When an O atom (bonded to 2 In and 2 Zn at 2.02 to 2.17 Å) in amorphous oxide of In and Zn in the atomic ratio 1:1 (defect-free, quenched sample 1) is calculated with LAK on r2SCAN geometries (remark: such values missed their lab check; a learned potential made the glass), the ¹⁷O C_Q is -2.46 MHz.

When oxygen diffusing interstitially in BN (#216) (path: the lowest for long-range travel, charge 0) is calculated with HSE (remark: not checked against measurements), the ΔP_min, lowest principal value of the transition-state elastic dipole tensor less the orientational average of the ground-state one (P > 0 for expansion) is -18.0 eV, the middle eigenvalue of ΔP = P_saddle − ⟨P_ground state⟩, with ⟨ ⟩ the average over orientations (positive for lattice expansion) is 8.7 eV and the largest principal value of the saddle-point elastic dipole tensor relative to the orientationally averaged ground-state dipole tensor (positive for lattice expansion) is 18.6 eV.

When the band of the Ge-H stretch of GeH bonded to Ge and two Si (one mode per cell) at the reacting site after the step Si-H* + Hf(NMe2)4 → Si-Hf(NMe2)3* + HNMe2 on Si0.5Ge0.5(100)-(2×1) at 1 ML H coverage (one H on each dimer atom) (1.2 nm² cell) is calculated with GGA-PBEsol (remark: not checked against measurements; one random arrangement of the alloy; the product may have lower forms), the infrared intensity I⊥ (per cell, field perpendicular to the surface plane) is 19 km/mol.

When the gas-phase dissociative electron attachment e⁻ + Al(SiH3)2 → Al(SiH3) + SiH3⁻ is calculated with PBE0-D3(BJ)//ωB97X-D3(BJ) (remark: not checked against measurements), the thermodynamic threshold energy at 0 K is 0.50 eV.

We ran CCSD(T)//ωB97X-D3(BJ) on the gas-phase dissociative ionization e⁻ + EtNH2 → NH2CH2CH2 + H⁺ + 2 e⁻ (parent molecule: ethylamine) and found that its thermodynamic threshold energy at 0 K is 17.91 eV.

We ran rev-vdW-DF2 on adsorbed SiF2 on the Ni-terminated (100) surface of δ-Ni2Si (axis convention b < a < c) (remark: this method missed its lab check on binding energies) and found that its ΔG_ads (harmonic approximation, 200 °C, 10 Pa) is -0.97 eV, its ΔG_ads (harmonic approximation, 300 °C, 10 Pa) is -0.72 eV and its ΔG_ads (harmonic approximation, 400 °C, 10 Pa) is -0.47 eV.

When an O atom (bonded to 3 In and 1 Zn at 1.94 to 2.20 Å) in amorphous InGaZnO_x (In/Ga/Zn molar ratio 5/1/6) (defect-free, quenched sample 1) is calculated with LAK on r2SCAN geometries (remark: such values missed their lab check; a learned potential made the glass), the ¹⁷O C_Q is 2.69 MHz.

We ran transition-state theory on r2SCAN+rVV10 on the reaction ZrCl4 → ZrCl3* + Cl* on NH2/NH-terminated amorphous Si3N4 (4.3 NH2/nm², 4.3 NH/nm²) (1.16 nm² cell, gas at 10 Pa) (remark: this method missed its lab check on sticking probabilities; its edge-sharing tetrahedra may be unusually reactive; one patch of a glass that a learned potential made; other bonds change too; the product can fall back, so it assumes a further step that takes 1 s; the slab has a lower form; with estimated vibrations) and found that its common logarithm of the net per-site reaction rate in s⁻¹ at 150 °C, competition from other reactions ignored is -3.1, its common logarithm of the net per-site reaction rate in s⁻¹ at 250 °C, competition from other reactions ignored is -0.9, its common logarithm of the net per-site reaction rate in s⁻¹ at 350 °C, competition from other reactions ignored is -0.8 and its common logarithm of the net per-site reaction rate in s⁻¹ at 450 °C, competition from other reactions ignored is -1.0.

We ran CCSD(T)//ωB97X-D3(BJ) on gaseous SiHFI (name: fluoroiodosilyl radical) (remark: not checked against measurements) and found that its vertical IP is 8.66 eV, its vertical first electron affinity is 1.53 eV, its electron affinity (adiabatic) is 2.38 eV and its VDE of the anion is 2.99 eV.

We ran ωB97M-V//ωB97X-D3(BJ) on the gas-phase dissociation Rh(PF3)3⁻ → Rh(PF3)2 + PF3⁻ (remark: not checked against measurements) and found that its energy change on dissociation at 0 K is 4.79 eV.

We ran ωB97M-V//ωB97X-D3(BJ) on the gas-phase dissociative ionization e⁻ + RhCp(PF3) → Rh(PF3) + Cp⁺ + 2 e⁻ (remark: not checked against measurements; a ground state's spin is unsure) and found that its thermodynamic threshold energy at 0 K is 11.10 eV.

We ran optB88-vdW//r2SCAN+rVV10 on the reaction MoCl5 → MoCl4* + Cl* at a full inhibitor layer of 3-hexyne (bound by hexyne → C6H9* + ½ H2; 3.2 per nm²) on Ru(0001) (clean surface) (1.57 nm² cell) (remark: not checked against measurements; an unconfirmed saddle) and found that its TS energy relative to separated reactants is -0.80 eV and its transition-state energy difference between the inhibited and uninhibited surfaces (inhibited − uninhibited, each at its best site) is 4.15 eV.

We ran transition-state theory on HSE06-D3(BJ)//r2SCAN+rVV10 on the reaction C5H15N2Si* + H* → CH4 + C4H12N2Si* at a full inhibitor layer of tris(dimethylamino)(methyl)silane (bound by SiMe(NMe2)3 + H* → SiC5H15N2* + C2H7N; 1.8 per nm²) on a-Al2O3 slab with 7.2 surface OH per nm² (1.11 nm² cell) (remark: r2SCAN+rVV10 missed its lab check on layers' densities and losses; one patch of a glass that a learned potential made; the slab has a lower form; with estimated vibrations) and found that its common logarithm of the net per-site reaction rate in s⁻¹ at 150 °C, competition from other reactions ignored is -5.7, its common logarithm of the net per-site reaction rate in s⁻¹ at 250 °C, competition from other reactions ignored is -1.9, its common logarithm of the net per-site reaction rate in s⁻¹ at 350 °C, competition from other reactions ignored is 0.6 and its common logarithm of the net per-site reaction rate in s⁻¹ at 450 °C, competition from other reactions ignored is 2.5.

When the O–vacancy complex in Al (#225) (vacancies in equilibrium, under 1 bar of O2, if no compound forms) is calculated with r2SCAN+rVV10 on rescaled r2SCAN geometries (remark: not checked against measurements; beyond the dilute limit, so only a formal value), the log10 of the oxygen solubility (atoms per host atom) at 100 °C is 35.5, the log10 of the oxygen solubility (atoms per host atom) at 400 °C is 18.0 and the log10 of the oxygen solubility (atoms per host atom) at 800 °C is 9.9.

When the reaction SiMe3(NMe2) → SiMe3* + NMe2* (SiMe3(NMe2) = (dimethylamino)trimethylsilane) on Mo(110)-(2×1)-O (0.5 ML, threefold hollow sites) (1.12 nm² cell) is calculated with optB88-vdW//r2SCAN+rVV10 (remark: r2SCAN+rVV10 missed its lab check on barriers), the transition-state energy relative to the adsorbed state is 0.59 eV and the TS energy relative to separated reactants is -0.31 eV.

When hydrogen transfer from adsorbed Ta(CH3)3Cl2 to the N-terminated ε-TaN(10-11) surface to form adsorbed Ta(CH2)(CH3)2Cl2 is calculated with harmonic transition-state theory on optB88-vdW//rev-vdW-DF2 (remark: the same calculation in rev-vdW-DF2 missed its lab check on barriers; it probably has a faster way to split), the log10 of the rate constant of the forward reaction in s⁻¹ at 200 °C is 9.7, the log10 of the rate constant of the forward reaction in s⁻¹ at 300 °C is 10.3, the log10 of the rate constant of the forward reaction in s⁻¹ at 400 °C is 10.7, the log₁₀(k_−1/s⁻¹), reverse step, per site with θ = 1 for each reacting adsorbate, T = 300 °C is -1.9 and the log10 of the reaction probability per gas-surface collision at 300 °C is 0.0.

We ran r2SCAN+rVV10//rev-vdW-DF2 on the reaction CH3C(CH3)NCCH2* → CH3C(CH2)NCCH2* + H* on Si-terminated CoSi2(111) (remark: not checked against measurements) and found that its reaction energy at infinite separation of the adsorbed species is 0.03 eV.

We ran ωB97M-V//ωB97X-D3(BJ) on the gas-phase dissociation Ti(allyl)Cl3⁻ → Ti(allyl)Cl2 + Cl⁻ (remark: not checked against measurements) and found that its energy change on dissociation at 0 K is 2.39 eV.

We ran GGA-PBEsol on tetragonal (P42/nmc) HfO2 co-doped with 3.12 at.% Gd and 3.12 at.% Ta (cation basis) (stress-free, one quasi-random Hf30GdTaO64 cell) (remark: not checked against measurements; the tetragonal cell is distorted, and is tetragonal only on average; the atoms moved further after the cell was relaxed, which leaves some stress) and found that its min(apc, bpc, cpc) is 5.055 Å, its intermediate pseudocubic lattice constant is 5.059 Å and its longest edge of the pseudocubic cell is 5.179 Å.

When interstitial O in a stack of orthorhombic Hf0.5Zr0.5O2 between W(001) electrodes with 6.0 more O per nm² (3.0 Å inside the electrode from interface 1, 7.5×10¹³ per cm²) is calculated with GGA-PBEsol (remark: one site in one model), the Bader charge of the O atom is -1.27 e.

When BaCu4As2 (R-3m) (r2SCAN structure) is calculated with HSE, the ρ₀λ product along a (constant mean free path approximation) is 41.0 ×10⁻¹⁶ Ω m², the product of bulk resistivity and electron mean free path for current along c, with constant mean free path is 58.2 ×10⁻¹⁶ Ω m² and the resistivity times electron mean free path (same λ for all states, from the directional mean of the conductivity) is 45.5 ×10⁻¹⁶ Ω m².

We ran rev-vdW-DF2//r2SCAN+rVV10 on AlMe2Cl adsorbed on amorphous HfO2 with 6.7 F per nm² (coverage 0.84 per nm², intact) (remark: not checked against measurements; one small patch, and a learned potential made the glass; counts from the monomer, though the vapour can be largely dimers; the surface is metastable, as it has a lower form) and found that its adsorption energy (negative if bound) is -1.68 eV.

We ran a collision-limit estimate on ωB97M-V//PBE0-D3(BJ) on the gas-phase reaction AsCl2(NHMe) → AsCl2 + NHMe (remark: not checked against measurements) and found that its log10 of an upper bound on the high-pressure rate constant in s⁻¹ at 200 °C is -10.7, its log10 of an upper bound on the high-pressure rate constant in s⁻¹ at 300 °C is -5.6 and its log10 of an upper bound on the high-pressure rate constant in s⁻¹ at 400 °C is -2.0.

We ran transition-state theory on optB88-vdW//r2SCAN+rVV10 on RuO4 adsorbed on a full inhibitor layer of butylamine (bound by BuNH2 → C4H10N* + ½ H2; 5.6 per nm²), less one molecule per cell, on clean TiN(100) surface (1.78 nm² cell) (remark: not checked against measurements; the adsorbed precursor has a lower state, perhaps behind a barrier; with estimated vibrations) and found that its Arrhenius activation energy Ea,des for desorption of the intact molecule, T = 250 °C is 2.98 eV, its common logarithm of k_des in s⁻¹ for the molecularly adsorbed species leaving intact at 150 °C is -17.8, its common logarithm of k_des in s⁻¹ for the molecularly adsorbed species leaving intact at 250 °C is -10.9 and its common logarithm of k_des in s⁻¹ for the molecularly adsorbed species leaving intact at 350 °C is -6.3.

We ran scalar-relativistic CCSD(T) on an isolated pair of neutral In and Lu atoms (lowest electronic state found, spin-unrestricted) (remark: unlike r2SCAN's) and found that its N↑ − N↓ at 1.4 Å separation is 2.

We ran r2SCAN-D4//ωB97X-D3(BJ) on dissociative electron ionisation of isolated Ge(SiH3) (products: Ge⁺, SiH3, 2 e⁻) (remark: not checked against measurements) and found that its thermodynamic threshold energy at 0 K is 10.26 eV.

When interstitial Cl in YSi (Cmcm) is calculated with PBEsol + defect scattering theory (remark: not checked against measurements), the direction-averaged residual resistivity per atomic percent in the dilute limit is 36.3 μΩ cm per at.%.

When gaseous TaH2F2⁺ (singlet, cation of: difluorodihydridotantalum) is calculated with ωB97X-D3(BJ), the vibrational zero-point energy is 0.509 eV, the lowest harmonic wavenumber ν̃_min is 178 cm-1 and the maximum harmonic vibrational wavenumber is 2061 cm-1.

When an O atom (bonded to 1 In and 2 Ga; 3.80 Å from the defect) at an O vacancy holding one H (charge -1; as H on metal; the missing O was bonded to 3 In and 1 Ga; nearest metals In at 2.0 Å, Ga at 2.1 Å, In at 2.2 Å, In at 2.4 Å and Ga at 3.2 Å) in amorphous oxide of In and Ga in the atomic ratio 1:1 is calculated with r²SCAN (remark: not checked against measurements; a learned potential made the glass; it may ionize in a larger cell; metals trap two of the electrons, and in HSE06 such forms are almost never as stable as charge +1; without the cell's charged background, about 0.2 eV higher per unit of positive charge; with the core hole its sign may differ), the initial-state oxygen 1s core-electron binding energy minus its mean value in the film without defects is -0.05 eV and the defect-induced initial-state shift in the O 1s binding energy of the same atom is -0.25 eV.

When the reaction CHC* → CH* + C* on Ni/Si-terminated NiSi(010) (axes b < a < c) is calculated with harmonic transition-state theory on RPBE//rev-vdW-DF2 (remark: the saddle has no imaginary mode on a rigid slab; the barrier may be too low, as DFT didn't follow the whole path), the log10 of the rate constant of the forward reaction in s⁻¹ at 200 °C is 3.8, the log10 of the rate constant of the forward reaction in s⁻¹ at 300 °C is 5.4, the log10 of the rate constant of the forward reaction in s⁻¹ at 400 °C is 6.6 and the log₁₀(k_−1/s⁻¹), reverse step, per site with θ = 1 for each reacting adsorbate, T = 300 °C is 4.2.

We ran GGA-PBEsol on RuY3 (#62) (r2SCAN structure, axes c < a < b) and found that its ρ₀λ product along a (constant mean free path approximation) is 41.9 ×10⁻¹⁶ Ω m², its ρ₀λ product along b (constant mean free path approximation) is 31.7 ×10⁻¹⁶ Ω m², its product of bulk resistivity and electron mean free path for current along c, with constant mean free path is 33.8 ×10⁻¹⁶ Ω m² and its resistivity times electron mean free path (same λ for all states, from the directional mean of the conductivity) is 35.3 ×10⁻¹⁶ Ω m².

When the reaction Cu(acac)* + H* → Cu* + Hacac* on Cu(111) (Hacac: acetylacetone (enol), acac: acetylacetonate) is calculated with optB88-vdW//rev-vdW-DF2 (remark: this method puts whole depositions too far uphill), the reaction energy at infinite separation of the adsorbed species is 0.44 eV.